Computed values

Crystal  Space group  Theory  Spectral reflectance R(λ) at 450 nm [%]  Spectral reflectance R(λ) at 550 nm [%]  Spectral reflectance R(λ) at 633 nm [%]  Spectral reflectance R(λ) at 650 nm [%]
V4Cr3Al  P4/mmm  r²SCAN  60  56  54  53